DFT results

When interstitial H in amorphous InGaZnO4 (charge -1, as a hydroxyl whose O is bonded to Ga at 2.01 Å, In at 2.18 Å, with the next O 1.73 Å from H) is calculated with DFT (r2SCAN) (remark: a learned potential made the glass; this method's wavenumbers just missed their lab check), the ν_O-H (harmonic) is 3291 cm⁻¹, the bond length d(O-H) is 0.986 Å and the Bader charge on H is 0.60 e. We ran DFT (r2SCAN) on interstitial H in amorphous Ga-Zn oxide (Ga:Zn = 5:1) (charge -1, as a hydroxyl whose O is bonded to Ga at 1.87 Å, Ga at 2.03 Å, with the next O 2.23 Å from H) (remark: a learned potential made the glass; this method's wavenumbers just missed their lab check) and found that its ν_O-H (harmonic) is 3644 cm⁻¹, its bond length d(O-H) is 0.970 Å and its Bader charge on H is 0.60 e. We ran DFT (r2SCAN) on interstitial hydrogen in amorphous indium gallium oxide (In:Ga = 2:1) (+1 charge state, OH with O bonded to In×3 (2.09/2.19/2.36 Å), d(H···O) = 1.57 Å to the next O) (remark: a learned potential made the glass; this method's wavenumbers just missed their lab check) and found that its ν_O-H (harmonic) is 2869 cm⁻¹, its bond length d(O-H) is 1.006 Å and its Bader charge on H is 0.61 e. When interstitial hydrogen in amorphous indium gallium oxide (In:Ga = 3:1) (q = -1, H attached to an O that binds In at 2.14 Å and 2.24 Å, with the second-nearest O 1.82 Å from H) is calculated with DFT (r2SCAN) (remark: a learned potential made the glass; this method's wavenumbers just missed their lab check), the ν_O-H (harmonic) is 3367 cm⁻¹, the bond length d(O-H) is 0.982 Å and the Bader charge on H is 0.59 e. When interstitial hydrogen in amorphous indium zinc oxide (In:Zn = 5:1) (-1 charge state, OH with O bonded to In×3 (2.17/2.25/2.28 Å), d(H···O) = 1.75 Å to the next O) is calculated with DFT (r2SCAN) (remark: a learned potential made the glass; this method's wavenumbers just missed their lab check), the ν_O-H (harmonic) is 3123 cm⁻¹, the bond length d(O-H) is 0.995 Å and the Bader charge on H is 0.61 e. We ran DFT (r2SCAN) on H at an interstitial site in amorphous In-Ga-Zn oxide (In:Ga:Zn = 10:1:1 at. ratio) (charge state q = -1, hydroxyl with r(O–Zn) = 2.09 Å, r(O–In) = 2.20, 2.29 Å and r(H···O) = 2.59 Å to the next O) (remark: a learned potential made the glass; this method's wavenumbers just missed their lab check) and found that its ν_O-H (harmonic) is 3692 cm⁻¹, its bond length d(O-H) is 0.969 Å and its Bader charge on H is 0.57 e. We ran DFT (r2SCAN) on interstitial hydrogen in amorphous gallium zinc oxide (Ga:Zn = 1:5) (+1 charge state, OH with O bonded to Zn×3 (2.00/2.11/2.14 Å), d(H···O) = 2.16 Å to the next O) (remark: a learned potential made the glass; this method's wavenumbers just missed their lab check) and found that its ν_O-H (harmonic) is 3610 cm⁻¹, its bond length d(O-H) is 0.972 Å and its Bader charge on H is 0.57 e. When H at an interstitial site in amorphous In-Ga-Zn oxide (In:Ga:Zn = 2:2:1 at. ratio) (charge state q = -1, hydroxyl with r(O–Zn) = 2.01 Å, r(O–In) = 2.25, 2.27 Å and r(H···O) = 1.82 Å to the next O) is calculated with DFT (r2SCAN) (remark: a learned potential made the glass; this method's wavenumbers just missed their lab check), the ν_O-H (harmonic) is 3289 cm⁻¹, the bond length d(O-H) is 0.989 Å and the Bader charge on H is 0.63 e. When interstitial H in amorphous In-Ga-Zn oxide (In:Ga:Zn = 2:3:1) (charge +1, as a hydroxyl whose O is bonded to Ga at 1.88 Å, In at 2.21 Å, with the next O 2.07 Å from H) is calculated with DFT (r2SCAN) (remark: a learned potential made the glass; this method's wavenumbers just missed their lab check), the ν_O-H (harmonic) is 3624 cm⁻¹, the bond length d(O-H) is 0.971 Å and the Bader charge on H is 0.58 e. We ran DFT (r2SCAN) on H at an interstitial site in amorphous In-Ga-Zn oxide (In:Ga:Zn = 4:1:1 at. ratio) (hydroxyl form, q = -1, O bound to Ga/Zn at 1.90/2.10 Å, next-closest O to H 1.87 Å away) (remark: a learned potential made the glass; this method's wavenumbers just missed their lab check) and found that its ν_O-H (harmonic) is 3445 cm⁻¹, its bond length d(O-H) is 0.977 Å and its Bader charge on H is 0.57 e. When H at an interstitial site in amorphous In-Ga-Zn oxide (In:Ga:Zn = 5:1:6 at. ratio) (-1 charge state, OH with O bonded to In×3 (2.26/2.37/2.39 Å), d(H···O) = 1.93 Å to the next O) is calculated with DFT (r2SCAN) (remark: a learned potential made the glass; this method's wavenumbers just missed their lab check), the ν_O-H (harmonic) is 3572 cm⁻¹, the bond length d(O-H) is 0.973 Å and the Bader charge on H is 0.58 e. We ran DFT (r2SCAN) on interstitial hydrogen in amorphous indium zinc oxide (In:Zn = 1:3) (+1 charge state, OH with O bonded to Zn×3 (2.05/2.09/2.13 Å), d(H···O) = 2.22 Å to the next O) (remark: a learned potential made the glass; this method's wavenumbers just missed their lab check) and found that its ν_O-H (harmonic) is 3687 cm⁻¹, its bond length d(O-H) is 0.968 Å and its Bader charge on H is 0.55 e. We ran DFT (r2SCAN) on interstitial hydrogen in amorphous gallium zinc oxide (Ga:Zn = 2:1) (q = -1, hydroxyl site: O coordinated by Zn (2.02 Å), Zn (2.11 Å), Ga (2.23 Å), next O 2.19 Å away from H) (remark: a learned potential made the glass; this method's wavenumbers just missed their lab check) and found that its ν_O-H (harmonic) is 3725 cm⁻¹, its bond length d(O-H) is 0.967 Å and its Bader charge on H is 0.57 e. When H at an interstitial site in amorphous In-Ga-Zn oxide (In:Ga:Zn = 5:1:3 at. ratio) (charge state q = -1, hydroxyl with r(O–Zn) = 2.13 Å, r(O–In) = 2.29, 2.31 Å and r(H···O) = 2.42 Å to the next O) is calculated with DFT (r2SCAN) (remark: a learned potential made the glass; this method's wavenumbers just missed their lab check), the ν_O-H (harmonic) is 3752 cm⁻¹, the bond length d(O-H) is 0.965 Å and the Bader charge on H is 0.55 e. When H at an interstitial site in amorphous In-Ga-Zn oxide (In:Ga:Zn = 2:1:1 at. ratio) (charge state q = +1, hydroxyl with r(O–Zn) = 2.06 Å, r(O–In) = 2.23, 2.42 Å and r(H···O) = 2.18 Å to the next O) is calculated with DFT (r2SCAN) (remark: a learned potential made the glass; this method's wavenumbers just missed their lab check), the ν_O-H (harmonic) is 3511 cm⁻¹, the bond length d(O-H) is 0.978 Å and the Bader charge on H is 0.60 e. When interstitial H in amorphous In-Ga-Zn oxide (In:Ga:Zn = 2:1:2) (charge -1, as a hydroxyl whose O is bonded to Zn at 2.00 Å, Zn at 2.05 Å, Zn at 2.06 Å, with the next O 2.5 Å from H) is calculated with DFT (r2SCAN) (remark: a learned potential made the glass; this method's wavenumbers just missed their lab check), the ν_O-H (harmonic) is 3398 cm⁻¹, the bond length d(O-H) is 0.980 Å and the Bader charge on H is 0.53 e. When H at an interstitial site in amorphous In-Ga-Zn oxide (In:Ga:Zn = 1:2:1 at. ratio) (q = -1, hydroxyl site: O coordinated by Ga (1.96 Å), Ga (2.22 Å), In (2.29 Å), next O 2.1 Å away from H) is calculated with DFT (r2SCAN) (remark: a learned potential made the glass; this method's wavenumbers just missed their lab check), the ν_O-H (harmonic) is 3617 cm⁻¹, the bond length d(O-H) is 0.972 Å and the Bader charge on H is 0.60 e. We ran DFT (r2SCAN) on interstitial H in amorphous In-Ga-Zn oxide (In:Ga:Zn = 3:2:1) (charge +1, as a hydroxyl whose O is bonded to Zn at 2.03 Å, In at 2.23 Å, In at 2.24 Å, with the next O 2.05 Å from H) (remark: a learned potential made the glass; this method's wavenumbers just missed their lab check) and found that its ν_O-H (harmonic) is 3659 cm⁻¹, its bond length d(O-H) is 0.969 Å and its Bader charge on H is 0.57 e. We ran DFT (r2SCAN) on interstitial hydrogen in amorphous indium gallium oxide (In:Ga = 1:2) (charge state q = +1, hydroxyl with r(O–Ga) = 1.98 Å, r(O–In) = 2.16, 2.51 Å and r(H···O) = 1.65 Å to the next O) (remark: a learned potential made the glass; this method's wavenumbers just missed their lab check) and found that its ν_O-H (harmonic) is 2982 cm⁻¹, its bond length d(O-H) is 1.002 Å and its Bader charge on H is 0.62 e. When interstitial H in amorphous In-Zn oxide (In:Zn = 1:1) (charge +1, as a hydroxyl whose O is bonded to Zn at 2.03 Å, In at 2.27 Å, In at 2.36 Å, with the next O 1.83 Å from H) is calculated with DFT (r2SCAN) (remark: a learned potential made the glass; this method's wavenumbers just missed their lab check), the ν_O-H (harmonic) is 3343 cm⁻¹, the bond length d(O-H) is 0.984 Å and the Bader charge on H is 0.60 e. When interstitial hydrogen in amorphous Ga2O3 (q = +1, H attached to an O that binds Ga at 1.88 Å and 1.94 Å, with the second-nearest O 2.17 Å from H) is calculated with DFT (r2SCAN) (remark: a learned potential made the glass; this method's wavenumbers just missed their lab check), the ν_O-H (harmonic) is 3551 cm⁻¹, the bond length d(O-H) is 0.976 Å and the Bader charge on H is 0.63 e. When interstitial H in amorphous In-Ga-Zn oxide (In:Ga:Zn = 1:4:1) (charge +1, as a hydroxyl whose O is bonded to Zn at 2.01 Å, Ga at 2.01 Å, with the next O 2.23 Å from H) is calculated with DFT (r2SCAN) (remark: a learned potential made the glass; this method's wavenumbers just missed their lab check), the ν_O-H (harmonic) is 3740 cm⁻¹, the bond length d(O-H) is 0.966 Å and the Bader charge on H is 0.56 e. When interstitial H in amorphous Sn-Zn oxide (Sn:Zn = 1:2) (charge +1, as a hydroxyl whose O is bonded to Sn at 2.09 Å, Sn at 2.11 Å, with the next O 1.48 Å from H) is calculated with DFT (r2SCAN) (remark: a learned potential made the glass; this method's wavenumbers just missed their lab check), the ν_O-H (harmonic) is 2574 cm⁻¹, the bond length d(O-H) is 1.024 Å and the Bader charge on H is 0.64 e. When interstitial hydrogen in amorphous indium zinc oxide (In:Zn = 1:2) (charge state q = +1, hydroxyl with r(O–Zn) = 2.02 Å, r(O–In) = 2.15, 2.26 Å and r(H···O) = 1.65 Å to the next O) is calculated with DFT (r2SCAN) (remark: a learned potential made the glass; this method's wavenumbers just missed their lab check), the ν_O-H (harmonic) is 2963 cm⁻¹, the bond length d(O-H) is 1.003 Å and the Bader charge on H is 0.61 e.